According to rev-vdW-DF2//r2SCAN+rVV10, CoCp(CO)2 adsorbed on fluorinated monoclinic HfO2(-111), with 18.3 F per nm² (coverage 0.76 per nm², intact) (remark: not checked against measurements; the surface is metastable, as it has a lower form; a bond of the surface opens) has an electronic adsorption energy ΔE_ads, exothermic negative of -0.69 eV.
According to transition-state theory on HSE06-D3(BJ)//r2SCAN+rVV10, the reaction O-H* + MoO2Cl2 → O-MoOCl2(OH)* on a-InGaZnO₄ with an OH site density of 6.9 sites/nm² (1.16 nm² cell, gas at 10 Pa) (remark: r2SCAN+rVV10 missed its lab check on sticking probabilities; a lower path may exist; one patch of a glass that a learned potential made; the adsorbed molecule has a nearly broken bond; the product can fall back, so it assumes a further step that takes 1 s; the slab has a lower form; with estimated vibrations) has a log10 of the net rate per site in s⁻¹ at 150 °C, for this reaction in the absence of competing ones of -2.8, a log10 of the net rate per site in s⁻¹ at 250 °C, for this reaction in the absence of competing ones of -1.9, a log10 of the net rate per site in s⁻¹ at 350 °C, for this reaction in the absence of competing ones of -1.3 and a log10 of the net rate per site in s⁻¹ at 450 °C, for this reaction in the absence of competing ones of -2.2.
According to r2SCAN+rVV10, the reaction Cl* + H* → HCl(g) (recombinative desorption) with one atom from each of two neighbouring top atoms that aren't dimerised (GeH-Cl and GeH-H) on otherwise H-covered Si(001)-2×1, with its top two layers of Ge (2.36 nm² cell) has a zero-point energy correction to the reaction energy to the separated products of -0.06 eV.
According to transition-state theory on HSE06-D3(BJ)//r2SCAN+rVV10, MoF6 adsorbed on a full inhibitor layer of ethanol (bound by EtOH + OH* → C2H5O* + H2O; 3.4 per nm²) on amorphous SiO2 with 4.1 OH per nm² (1.45 nm² cell) (remark: not checked against measurements; one patch of a glass that a learned potential made; the slab has a lower form; with estimated vibrations) has a log10(k_des/s⁻¹) for molecular desorption at 250 °C of 12.7.
At the rev-vdW-DF2 level, the dissociation step MoO((CH₃)₃CN)(ad) → MoO(ad) + (CH₃)₃CN(ad) on the Mo(111) slab (remark: this method puts whole depositions too far uphill) shows a ΔE of reaction with adsorbates at infinite separation of 0.72 eV.
According to r2SCAN ΔSCF on r2SCAN+rVV10 geometries, a surface Ru atom (bonded to 3 H and 9 Ru, and to N of the adsorbate; 0.1 Å above the adsorbate-free surface's top heavy atom) beside intact adsorbed BuNH2 on Ru(0001) surface with a monolayer of hydrogen adsorbed at fcc hollow sites (coverage 0.99 per nm²) (remark: its lab check passed, but had no case like this) has an EB(Ru 3d5/2) (EF = 0, calibrated to one experimental line) of 279.96 eV, a ruthenium 3d5/2 core-electron binding energy shift (ΔCEBE) from the same level in the substrate of -0.04 eV, a Ru 3d5/2 initial-state shift vs. the substrate line of 0.05 eV and a final-state term of ΔEB(Ru 3d5/2) relative to the substrate peak of -0.09 eV.
At the rev-vdW-DF2//r2SCAN+rVV10 level, tetrakis(dimethylamido)molybdenum adsorbed on a full inhibitor layer of acetic acid (bound by AcOH + NH2* → C2H3O2* + NH3; 4.3 per nm²) on a-Si₃N₄ with an areal density of 4.3 per nm² for NH₂ and 4.3 per nm² for NH (1.16 nm² cell) (remark: not checked against measurements; one patch of a glass that a learned potential made; the slab has a lower form) shows an adsorption energy for molecular (undissociated) adsorption, negative if favorable of -0.60 eV.